Calculated properties

| crystal | space group | case | functional | remark | result |
|---|---|---|---|---|---|
| beta-Ga2O3 | - | complex of a substitutional Fe impurity at the Ga site and a substitutional In impurity at the Ga site, charge 0, spin 5/2, on the Ga site with 6 O at a mean 2.00 Å and the Ga site with 6 O at a mean 2.00 Å, about C1 symmetry, nucleus: O with 3 Ga at 1.86 to 2.09 Å and 1 Fe at 2.07 Å, 2.07 Å from the atom with the most spin | PBEsol on HSE06 geometries | - | a_iso(¹⁷O) -9.93 MHz; anisotropic part b of the ¹⁷O hyperfine interaction (A∥ = a_iso + 2b) -3.06 MHz; CQ(¹⁷O) -2.67 MHz; net spin within the atom's Voronoi cell 0.102 electrons |
| corundum (Al2O3) | - | complex of a substitutional Mg impurity at the Al site and a substitutional Y impurity at the Al site, charge +2, spin 3/2, about C1 symmetry, nucleus: O with 4 Al at 1.88 to 2.06 Å, 2.43 Å from the atom with the most spin | r²SCAN on HSE06 geometries | in a test radical the isotropic part was over 25% off the all-electron value | a_iso(¹⁷O) -11.1 MHz; anisotropic part b of the ¹⁷O hyperfine interaction (A∥ = a_iso + 2b) -11.5 MHz |
| B4 ZnO | - | substitutional Tc impurity at the Zn site, charge +3, spin 1, about C3v symmetry, nucleus: O with 4 Zn at 1.93 to 1.99 Å, 3.98 Å from the atom with the most spin, mean of 6 alike | r²SCAN on HSE06 geometries | in a test radical the isotropic part was over 25% off the all-electron value | a_iso(¹⁷O) -1.69 MHz; anisotropic part b of the ¹⁷O hyperfine interaction (A∥ = a_iso + 2b) -0.42 MHz |
| m-HfO2 | - | substitutional Tc impurity at the Hf site, charge +1, spin 1, about C1 symmetry, nucleus: O with 1 Tc at 1.93 Å and 2 Hf at 2.14 to 2.20 Å, 1.93 Å from the atom with the most spin | r²SCAN on HSE06 geometries | in a test radical the isotropic part was over 25% off the all-electron value | a_iso(¹⁷O) -7.66 MHz; anisotropic part b of the ¹⁷O hyperfine interaction (A∥ = a_iso + 2b) -5.26 MHz |
| B1 MgO | - | complex of a substitutional B impurity at the Mg site and a substitutional B impurity at the Mg site, charge -1, spin 1/2, about C2v symmetry, nucleus: O with 1 B at 1.50 Å and 5 Mg at 2.10 to 2.24 Å, 1.5 Å from the atom with the most spin, mean of 2 alike | DD-PBE0 on HSE06 geometries | - | a_iso(¹⁷O) -3.28 MHz; anisotropic part b of the ¹⁷O hyperfine interaction (A∥ = a_iso + 2b) -6.24 MHz; CQ(¹⁷O) -3.88 MHz; net spin within the atom's Voronoi cell 0.033 electrons |
| anatase TiO2 | I41/amd | Mg on Ti's site next to N on O's site, charge 0, spin 1/2, about Cs symmetry, nucleus: O with 1 N at 1.36 Å and 3 Ti at 2.06 to 2.60 Å, 1.36 Å from the atom with the most spin | HSE | - | a_iso(¹⁷O) -33.1 MHz; anisotropic part b of the ¹⁷O hyperfine interaction (A∥ = a_iso + 2b) -53.0 MHz; CQ(¹⁷O) -10.1 MHz; ηQ 0.03; net spin within the atom's Voronoi cell 0.292 electrons; spin-up minus spin-down s occupation in the atom's PAW sphere 0.006 electrons |
| rutile GeO2 | - | substitutional Cu impurity at the Ge site, charge 0, spin 3/2, about Cs symmetry, nucleus: O with 2 Ge at 1.82 to 1.87 Å and 1 Cu at 1.94 Å, 1.94 Å from the atom with the most spin | HSE | - | a_iso(¹⁷O) -20.5 MHz; anisotropic part b of the ¹⁷O hyperfine interaction (A∥ = a_iso + 2b) -7.59 MHz; CQ(¹⁷O) 8.36 MHz; ηQ 0.29; net spin within the atom's Voronoi cell 0.129 electrons; spin-up minus spin-down s occupation in the atom's PAW sphere 0.008 electrons |
| HfZrO4 | Pc | N on O's site next to Si on Hf's site, polar orthorhombic phase, Hf and Zr in alternate (001) planes, charge +2, spin 1/2, on the O site with 2 Hf and 2 Zr at a mean 2.19 Å, about C1 symmetry, nucleus: O with 1 Hf at 2.07 Å and 2 Zr at 2.11 to 2.18 Å, 2.51 Å from the atom with the most spin | HSE | - | a_iso(¹⁷O) -25.9 MHz; anisotropic part b of the ¹⁷O hyperfine interaction (A∥ = a_iso + 2b) -9.91 MHz; CQ(¹⁷O) 1.11 MHz; ηQ 0.67; net spin within the atom's Voronoi cell 0.057 electrons; spin-up minus spin-down s occupation in the atom's PAW sphere 0.003 electrons |
| antiferrodistortive TiSrO3 | - | substitutional vanadium impurity at the Ti site, charge -1, spin 1, about C1 symmetry, nucleus: O with 1 Ti at 1.92 Å, 1 V at 1.97 Å and 3 Sr at 2.66 to 2.84 Å, 1.97 Å from the atom with the most spin | PBEsol on HSE06 geometries | some of the distortion may be the host's own | a_iso(¹⁷O) 2.96 MHz; anisotropic part b of the ¹⁷O hyperfine interaction (A∥ = a_iso + 2b) -1.22 MHz; CQ(¹⁷O) -1.13 MHz; net spin within the atom's Voronoi cell 0.003 electrons |
| baddeleyite (ZrO2) | - | substitutional Ir impurity at the Zr site, charge +1, spin 1, about C1 symmetry, nucleus: O with 1 Ir at 2.05 Å and 3 Zr at 2.22 to 2.52 Å, 2.05 Å from the atom with the most spin | PBEsol on HSE06 geometries | the ground state is unsure | a_iso(¹⁷O) -2.23 MHz; anisotropic part b of the ¹⁷O hyperfine interaction (A∥ = a_iso + 2b) -6.15 MHz; CQ(¹⁷O) -4.47 MHz; net spin within the atom's Voronoi cell 0.082 electrons |
| alpha-quartz SiO2 | - | substitutional Os impurity at the Si site, charge +2, spin 1, about C2 symmetry, nucleus: O with 2 Si at 1.58 to 1.63 Å, 4.1 Å from the atom with the most spin, mean of 2 alike | DD-PBE0 on HSE06 geometries | the ground state is unsure | a_iso(¹⁷O) -0.72 MHz; anisotropic part b of the ¹⁷O hyperfine interaction (A∥ = a_iso + 2b) -0.39 MHz; CQ(¹⁷O) -5.35 MHz; net spin within the atom's Voronoi cell 0.003 electrons |
| rutile SnO2 | P42/mnm, #136 | substitutional Ag impurity at the Sn site, charge -1, spin 1, about D2h symmetry, nucleus: O with 2 Sn at 2.02 Å and 1 Ag at 2.14 Å, 2.14 Å from the atom with the most spin, mean of 4 alike | DD-PBE0 on HSE06 geometries | - | a_iso(¹⁷O) -37.8 MHz; anisotropic part b of the ¹⁷O hyperfine interaction (A∥ = a_iso + 2b) -15.0 MHz; CQ(¹⁷O) 7.49 MHz; net spin within the atom's Voronoi cell 0.176 electrons |
| A-type La2O3 | - | complex of a substitutional F impurity at the O site and a La vacancy, charge -3, spin 1/2, on the O site with 4 La at a mean 2.39 Å, about Cs symmetry, nucleus: O with 4 La at 2.33 to 2.43 Å, 2.43 Å from the atom with the most spin, mean of 2 alike | PBEsol on HSE06 geometries | - | a_iso(¹⁷O) -0.05 MHz; anisotropic part b of the ¹⁷O hyperfine interaction (A∥ = a_iso + 2b) -2.80 MHz; CQ(¹⁷O) 0.83 MHz; net spin within the atom's Voronoi cell 0.058 electrons |